Task: estimate the r2SCAN+rVV10 result for the reaction W-O + HF → W-F + H-O of one molecule with one W-O bond in WO3 with an amorphous structure (at one 1.69 Å bond picked as typical, with the attacked W bonded to 6 O, and the leaving O to 1 W, in the product) (remark: a learned potential made the glass; its cells are open ones, with large voids; the attacked bond doesn't fully break).
Answer: distance between the attacked W and the leaving O 1.88 Å, distance between the attacked W and the F of the molecule 1.89 Å, r(F_mol···H_transferred) 2.10 Å and interatomic distance between the departing O and the migrating H 0.98 Å